{"formula": "tungsten (110) surface with an ordered (2×1) oxygen adlayer in three-fold hollows at half-monolayer coverage", "case": "reaction Ru(EtCp)2 → C14H17Ru* + H* (by C-H scission, on the surface's metal atoms; Ru(EtCp)2 = bis(ethylcyclopentadienyl)ruthenium) at a full inhibitor layer of aniline (bound by aniline → C6H6N* + ½ H2; 3.5 per nm²), less one molecule per cell,, in-plane cell area 1.70 nm²", "xc": "r2SCAN+rVV10", "C–H distance between the reacting atoms in the transition state [Å]": 1.56, "H–W distance between the reacting atoms in the transition state [Å]": 1.85, "C–W distance between the reacting atoms in the transition state [Å]": 2.42}
{"formula": "Si(100)-2×1 fully covered by H–Si–Si–OH dimers with the same orientation along the row", "case": "MoOCl4 adsorbed, in-plane cell area 1.18 nm²", "xc": "transition-state theory on rev-vdW-DF2//r2SCAN+rVV10", "remark": "not checked against measurements; an electron probably moves on adsorption", "Arrhenius activation energy of molecular desorption at 250 °C [eV]": 1.02, "log10(k_des/s⁻¹) for molecular desorption at 150 °C": 4.8, "log10(k_des/s⁻¹) for molecular desorption at 250 °C": 7.2, "log10(k_des/s⁻¹) for molecular desorption at 350 °C": 8.7, "log10(k_des/s⁻¹) for molecular desorption at 450 °C": 9.8}
{"formula": "clean (100)-oriented TiN surface", "case": "reaction Mo(cht)(CO)3 → Mo(cht)(CO)2* + CO* (Mo(cht)(CO)3 = tricarbonyl(cycloheptatriene)molybdenum) at a full inhibitor layer of trimethoxy(propyl)silane (bound by Si(nPr)(OMe)3 → SiC5H13O2* + CH3O*; 1.7 per nm²), 1.78 nm² periodic slab, gas held at 10 Pa", "xc": "transition-state theory on optB88-vdW//r2SCAN+rVV10", "remark": "not checked against measurements; the product can fall back, so it assumes a further step that takes 1 s; the top may be a constrained point on the way into the layer; with estimated vibrations", "log10 of the site-normalized net reaction rate in s⁻¹ at 150 °C, with competing channels neglected": -14.8, "log10 of the site-normalized net reaction rate in s⁻¹ at 250 °C, with competing channels neglected": -14.9, "log10 of the site-normalized net reaction rate in s⁻¹ at 350 °C, with competing channels neglected": -15.0}
{"formula": "amorphous SiO2 with 4.1 OH/nm²", "case": "(cyclopentadienyl)tris(dimethylamido)hafnium adsorbed on a full inhibitor layer of octylphosphonic acid (bound by OctPO3H2 + OH* → PC8H18O3* + H2O; 4.1 per nm²), 1.45 nm² periodic slab, gas held at 10 Pa", "xc": "transition-state theory on ωB97M-V//r2SCAN+rVV10", "remark": "not checked against measurements; one patch of a glass that a learned potential made; the slab has a lower form; with estimated vibrations", "log10 of the equilibrium site occupancy (fraction of sites) by the intact molecule at 250 °C, neglecting reactions": -8.6}
{"formula": "amorphous HfO2 with 6.7 OH/nm²", "case": "reaction O-[C2H6ClSi]* + Hf(NMe2)4 → O-Hf(NMe2)3* + [C2H6ClSi]NMe2 (Hf(NMe2)4 = tetrakis(dimethylamido)hafnium) at a full inhibitor layer of dichlorodimethylsilane (bound by SiMe2Cl2 + H* → SiC2H6Cl* + HCl; 3.3 per nm²), less one molecule per cell,, 1.19 nm² periodic slab, gas held at 10 Pa", "xc": "transition-state theory on HSE06-D3(BJ)//r2SCAN+rVV10", "remark": "not checked against measurements; an unconfirmed saddle; one patch of a glass that a learned potential made; with estimated vibrations", "log10 of the site-normalized net reaction rate in s⁻¹ at 150 °C, with competing channels neglected": -20.4, "log10 of the site-normalized net reaction rate in s⁻¹ at 250 °C, with competing channels neglected": -17.8, "log10 of the site-normalized net reaction rate in s⁻¹ at 350 °C, with competing channels neglected": -16.0}
{"formula": "amorphous Al2O3 with 7.2 OH/nm²", "case": "reaction butanal → butanal* (bound by its C and its O, with one of the surface's OH pulled off it and onto the C in the product's settled form), in-plane cell area 1.11 nm²", "xc": "r2SCAN+rVV10", "remark": "one patch of a glass that a learned potential made; the slab has a lower form", "Bader atomic charge of the Al atom taking part in the reaction, at the transition state [e]": 2.59, "Bader atomic charge of the C atom taking part in the reaction, at the transition state [e]": 1.07}
{"formula": "amorphous InGaZnO4 with 6.9 OH/nm²", "case": "tetrakis(ethylmethylamido)hafnium adsorbed, in-plane cell area 2.33 nm²", "xc": "transition-state theory on optB88-vdW//r2SCAN+rVV10", "remark": "not checked against measurements; includes a rearrangement of the surface; one patch of a glass that a learned potential made; the adsorbed molecule has a nearly broken bond; the slab has a lower form", "Arrhenius activation energy of molecular desorption at 250 °C [eV]": 2.60, "log10(k_des/s⁻¹) for molecular desorption at 150 °C": -8.6, "log10(k_des/s⁻¹) for molecular desorption at 250 °C": -2.7, "log10(k_des/s⁻¹) for molecular desorption at 350 °C": 1.3, "log10(k_des/s⁻¹) for molecular desorption at 450 °C": 4.2}
{"formula": "model of the native oxide film on cobalt, wurtzite CoO(0001) with bridging OH at a surface density of 5.7 nm⁻²", "case": "inhibitor layer of trimethoxy(propyl)silane (bound by Si(nPr)(OMe)3 + H* → SiC5H13O2* + CH4O), in-plane cell area 1.40 nm²", "xc": "r2SCAN+rVV10", "remark": "this method missed its lab check on layers' densities and losses", "θ_sat, until sites run out or further molecules gain over 1.0 eV less than the first [molecules per nm²]": 2.8}
{"formula": "OH-terminated disordered RuO2 layer on Ru(0001) at 3.8 OH/nm², modelling native ruthenium oxide", "case": "reaction C4H9S* → C4H8 + S* + H* at a full inhibitor layer of butanethiol (bound by BuSH + OH* → C4H9S* + H2O; 3.8 per nm²), in-plane cell area 1.57 nm²", "xc": "r2SCAN+rVV10", "remark": "this method missed its lab check on layers' densities and losses; its electronic state is in doubt; one patch of a glass that a learned potential made", "barrier height [eV]": 1.60}
{"formula": "pristine Cu(111)", "case": "reaction [C4H9S]* + HfCp(OMe)3 → OMe* + [C4H9S]Hf(C5H5)(OMe)2 (HfCp(OMe)3 = (cyclopentadienyl)trimethoxohafnium) at a full inhibitor layer of butanethiol (bound by BuSH → C4H9S* + ½ H2; 6.1 per nm²), 1.48 nm² periodic slab, gas held at 10 Pa", "xc": "transition-state theory on rev-vdW-DF2//r2SCAN+rVV10", "remark": "not checked against measurements; a surface atom is drawn up, over an unknown barrier; an inhibitor lifts off the surface, over an unknown barrier; from a constrained structure, not a true saddle; the final products' energy is unknown; with estimated vibrations", "log10 of the site-normalized net reaction rate in s⁻¹ at 150 °C, with competing channels neglected": -44.7, "log10 of the site-normalized net reaction rate in s⁻¹ at 250 °C, with competing channels neglected": -36.9, "log10 of the site-normalized net reaction rate in s⁻¹ at 350 °C, with competing channels neglected": -31.6}
{"formula": "a-WO3 surface (4.1 OH nm⁻²) representing the native oxide of tungsten", "case": "H2O adsorbed on a full inhibitor layer of ethanol (bound by EtOH + OH* → C2H5O* + H2O; 3.4 per nm²), in-plane cell area 1.46 nm²", "xc": "transition-state theory on optB88-vdW//r2SCAN+rVV10", "remark": "r2SCAN+rVV10 missed its lab check on layers' densities and losses; one patch of a glass that a learned potential made", "Arrhenius activation energy of molecular desorption at 250 °C [eV]": 0.45, "log10(k_des/s⁻¹) for molecular desorption at 150 °C": 11.1, "log10(k_des/s⁻¹) for molecular desorption at 250 °C": 12.1, "log10(k_des/s⁻¹) for molecular desorption at 350 °C": 12.8}
{"formula": "pristine Ru(0001)", "case": "tris(acetylacetonato)ruthenium adsorbed on a full inhibitor layer of bis(dimethylamino)dimethylsilane (bound by SiMe2(NMe2)2 → SiC6H17N2* + ½ H2; 1.9 per nm²), 1.57 nm² periodic slab, gas held at 10 Pa", "xc": "transition-state theory on r2SCAN+rVV10", "remark": "not checked against measurements; with estimated vibrations", "log10 of the equilibrium site occupancy (fraction of sites) by the intact molecule at 250 °C, neglecting reactions": -6.1}